DFT results

- NaCaLuH6 (P-6): r²SCANh calculated E_g (direct) 4.786 eV